Calculated properties

PBE gives TiSiO4 (Cmmm) (+1% strain applied along the [001] axis) a total energy per atom referenced to zero strain of 1.173 meV/atom and a σ (uniaxial, tension positive) of 4.190 GPa.

PBEsol predicts that 4H-BaRuO3 ((0001) in-plane biaxial strain of +1.5%) has a total energy per atom referenced to zero strain of 4.304 meV/atom and a mean in-plane normal stress in the tension-positive convention of 3.563 GPa.

PET-OMat-S (machine-learned potential) gives Fe7O8 (R-3m) (-4.5% strain applied along the [0001] axis) (remark: doubtful) a total energy per atom referenced to zero strain of 9.241 meV/atom and a σ (uniaxial, tension positive) of -6.076 GPa.

PBEsol predicts that RbC8 (P6/mmm) ((0001) in-plane biaxial strain of -1.5%) has a total energy per atom referenced to zero strain of 12.77 meV/atom and a mean in-plane normal stress in the tension-positive convention of -10.65 GPa.

PET-MAD-S 1.6+D3(BJ) (machine-learned potential) predicts that a 2D sheet of BiCl3 (uniaxially strained in-plane by +0.8%, normal to a shortest lattice vector) has a total energy per atom referenced to zero strain of 0.055 meV/atom and an in-plane uniaxial stress (+ tensile, − compressive) of 0.055 N/m.

MACE-MPA-0 (machine-learned potential) gives RbLaSn2O6 (P4/mmm) ((100) in-plane biaxial strain of -0.75%) a total energy per atom referenced to zero strain of 1.527 meV/atom and a mean in-plane normal stress in the tension-positive convention of -2.374 GPa.

PET-MAD-S 1.6 (machine-learned potential) gives ZrTiPt2Si4 (Pm) (-0.75% biaxial strain in the (010) plane) a total energy per atom referenced to zero strain of 0.911 meV/atom and a mean in-plane normal stress in the tension-positive convention of -1.240 GPa.

WC predicts that Al3PAs2 (P3m1) (+1.5% biaxial strain in (0001), no Poisson relaxation) has a total energy per atom referenced to zero strain of 5.684 meV/atom and a mean in-plane normal stress in the tension-positive convention of 2.673 GPa.